Computed values

| compound | symmetry | case | method | result |
|---|---|---|---|---|
| Y2Mg7 | Cmcm | - | r²SCAN | volume 24.9 Å³/atom |
| Rb2NaGeBr5 | #36 | - | r²SCAN+rVV10 | effective hole mass parallel to a 0.50 m_e; mh* along c 0.78 m_e |
| Zr3Ge | #86 | - | r²SCAN | volume 21.1 Å³/atom |
| MgMnPt2 | #123 | - | r²SCAN | volume-normalized absorption cross section of a small nanosphere in water (400–700 nm) 19 μm²/μm³; volume-normalized absorption cross section of a small nanosphere in water (700–1350 nm) 4.5 μm²/μm³ |
| ScRh3Si2 | Imma | - | r²SCAN | stiffness coefficient c44 98.7 GPa; stiffness coefficient c55 83.0 GPa; stiffness coefficient c66 86.5 GPa |
| Zr8C3N3S2 | #164 | - | r²SCAN | unscreened Drude plasma energy 3.05 eV; minimum unscreened plasma energy over polarizations 2.46 eV; lowest-energy plasmon 21.05 eV; −ε1/ε2 at 633 nm 0.33; solar absorptance at zero transmittance 41 %; visible light transmission (VLT) through a 10 nm film 32 % |
| CoMnCr2O6 | #146 | - | r²SCAN+U | conduction-band density-of-states effective mass 13 m_e; effective DOS Nc (T = 300 K) 1.2e+21 cm⁻³; ΔE to next CB (same spin) 0.10 eV; ΔE from CBM to opposite-spin CBM 0.86 eV; effective mass (holes) 5.5 m_e; hole DOS effective mass 8.9 m_e |
| C9H7ClO2 | #14 | - | r²SCAN+rVV10 | distance to the convex hull 480 meV per atom; atomisation energy per atom 4.86 eV per atom; crystallographic density Dx 1.69 g/cm^3 |
| TaMo3Ga2C2 | P3m1 | - | r²SCAN | N(EF) with SOC 0.52 per eV per atom |
| CaTiVIr2 | #119 | - | r²SCAN | (ρλ)_max (worst transport axis) 16.4 ×10⁻¹⁶ Ω m² |
| Sr2Sn3 | P4/mbm | - | r²SCAN | Sn–Sn nearest-neighbor distance 2.89 angstrom; Sr–Sn nearest-neighbor distance 3.37 angstrom |
| Zr2GeSi | P21/m | - | r²SCAN | interband imaginary permittivity ε″ at 3 eV 14; interband imaginary permittivity ε″ at 5 eV 11 |
| Ta3BC2 | #139 | - | r²SCAN | intensity reflection coefficient at 450 nm 35 %; intensity reflection coefficient at 550 nm 38 %; intensity reflection coefficient at 633 nm 34 %; intensity reflection coefficient at 650 nm 34 % |
| Sc3WFe8 | R3m | - | r²SCAN | Fe–Fe nearest-neighbor distance 2.42 angstrom; Sc–Fe nearest-neighbor distance 2.83 angstrom; W–Fe nearest-neighbor distance 2.84 angstrom |
| TiVCP | #187 | - | r²SCAN | number of electrons in occupied 3p states per P atom 3.7; centroid of the occupied P 3p PDOS (EF = 0) -3.83 eV |
| NaAc2PtO6 | #14 | - | r²SCAN | magnetic moment on the platinum atom 0.32 μ_B |
| Ba2FePtO6 | #166 | - | HSE | calculated direct band gap 0.36 eV |
| Tl2HgPuS4 | #10 | - | r²SCAN+rVV10 | volume 25.2 Å³/atom |
| FeGaIrO6 | #163 | - | r²SCAN+U | number of electrons in occupied 5d states per Ir atom 6.1; Ir 5d-band center vs. VBM (occupied states) -4.92 eV; number of electrons in occupied 2p states per O atom 4.9; O 2p-band center vs. VBM (occupied states) -3.46 eV |
| Sc2ZrAu2 | #127 | - | r²SCAN | bulk modulus K 111 GPa |
| CsCu3TiS4 | #11 | - | r²SCAN | electron band mass 4.10 m_e |
| BiSbTe3 | R3m | - | r²SCAN+rVV10 | bulk modulus K 30 GPa |
| Sr5PbTe6 | #12 | - | r²SCAN+rVV10 | Pb–Te nearest-neighbor distance 3.30 angstrom; Sr–Te nearest-neighbor distance 3.32 angstrom |
| Co2IrAl4 | #166 | - | r²SCAN | volume 13.4 Å³/atom |
| C24H8 | #36 | - | r²SCAN+rVV10 | conduction-band density-of-states effective mass 9.2 m_e; effective DOS Nc (T = 300 K) 7e+20 cm⁻³; energy separation between the two lowest conduction bands 0.00 eV; effective mass (holes) 4.1 m_e; hole DOS effective mass 7.5 m_e; effective density of states in the valence band at 300 K 5.2e+20 cm⁻³ |
| KHoBeF6 | #11 | - | r²SCAN | volume 12.9 Å³/atom |
| WCo6Al5 | #65 | - | r²SCAN | N(EF) with SOC 0.34 per eV per atom; E_coh (SOC) 4.87 eV per atom |
| LiAgIrF6 | #15 | - | HSE | calculated direct band gap 1.64 eV |
| Sc4Rh3Al | P4/mmm | - | r²SCAN | unscreened Drude plasma energy 4.19 eV; minimum unscreened plasma energy over polarizations 3.92 eV; lowest-energy plasmon 12.93 eV; −ε1/ε2 at 633 nm 0.30; solar absorptance at zero transmittance 43 %; visible light transmission (VLT) through a 10 nm film 48 % |
| MnAu2Zn2 | C2/m | - | r²SCAN | electric field gradient Vzz at Mn 4.33 ×10²¹ V/m²; asymmetry parameter η of the Mn EFG tensor 0.11; size of the Mn NMR quadrupolar coupling CQ 34.6 MHz; highest-frequency Mn NQR line 10.3 MHz; electric field gradient Vzz at Zn -2.05 ×10²¹ V/m²; asymmetry parameter η of the Zn EFG tensor 0.03 |
| LaHfTaIr2 | #119 | 193Ir Mössbauer spectroscopy | r²SCAN | Ir isomer shift δ (vs. Ir metal) 2.61 mm/s |
| CrPt5 | Cmmm | - | r²SCAN | stiffness coefficient c11 327 GPa; stiffness coefficient c12 209 GPa; stiffness coefficient c13 213 GPa; stiffness coefficient c22 328 GPa; stiffness coefficient c23 183 GPa; stiffness coefficient c33 341 GPa |